First-principles data

Hf3MnCo2 (P4/mmm); r2SCAN; volume-normalized absorption cross section of a small nanosphere in water (400–700 nm) 9.6 μm²/μm³; volume-normalized absorption cross section of a small nanosphere in water (700–1350 nm) 5.8 μm²/μm³
intermetallic LaIr2Zn4 (P42/mnm, tetragonal); r2SCAN; real permittivity ε′ at 633 nm 0.79; optical dielectric constant (imaginary part, 633 nm) 24
MgAlB14 (Imma); r2SCAN; elastic constant C11 528 GPa; elastic constant C12 47.4 GPa; elastic constant C13 98.0 GPa; elastic constant C22 479 GPa; elastic constant C23 49.1 GPa; elastic constant C33 480 GPa
ordered SnSe0.5S0.5 (Pmc21, orthorhombic); r2SCAN+rVV10; formation energy per atom -0.49 eV atom⁻¹